{"formula": "WTe2", "sg": "Pmn21", "case": "Cl substituting for Te (site 3 of 4), 1 in 16", "xc": "PBE+D3(BJ)", "lattice parameter a [angstrom]": 3.464, "b [angstrom]": 6.238, "lattice parameter c [angstrom]": 13.78, "average distance from the dopant site to its 3 nearest neighbors [angstrom]": 2.475, "lattice volume change on a per-atom basis [%]": -0.073}
{"formula": "Al2 Cu1 Ni1", "sg": "P4/mmm", "xc": "r2SCAN", "mean density of states in a window of roughly ±0.2 eV centred on E_F [states/eV per atom]": 0.215}
{"formula": "TaNbWVO8", "sg": "Pm", "xc": "PBEsol", "magnetization M [μ_B/atom]": 0.00}
{"formula": "ordered Cd0.2Hg0.8S0.8Te0.1Se0.1", "sg": "Pm", "xc": "r2SCANh", "remark": "doubtful: the step to a band edge, which was taken from another method's bands, may not hold here", "computed energy gap [eV]": 0.26}
{"formula": "Bi2 In1 Sb1 Te6", "case": "sheet", "xc": "HSE06@PBE", "remark": "doubtful", "electron affinity χ [eV]": 4.57}
{"formula": "HfO2 (hafnium dioxide)", "case": "(100) film, thickness of about 8 Å, with substitution of the outermost O by Se", "xc": "HSE06@PBE", "computed lowest direct band-gap energy E_dir [eV]": 1.750}
{"formula": "Al1 In1 S3", "sg": "Cm", "case": "sheet, 1-layer slab", "xc": "PBE+D3", "remark": "doubtful: it includes the strain energy of another functional's geometry", "heat of formation [eV per atom]": -0.83}
{"formula": "Co6 Ge1 Mg1 Si5", "sg": "P-6m2", "xc": "PBEsol", "heat of formation [eV per atom]": -0.51}